{"compound": "bixbyite In2O3", "system": "In-site Be, charge +1, spin 1, on the In site with 6 O at a mean 2.19 Å, about C1 symmetry, nucleus: In with 6 O at 2.11 to 2.20 Å, 2.17 Å from the atom with the most spin", "method": "DD-PBE0 on HSE06 geometries", "remark": "a lower, rearranged state exists", "quadrupole coupling eQVzz/h of ¹¹⁵In [MHz]": -155, "net spin on the atom (in its Voronoi cell) [electrons]": -0.009}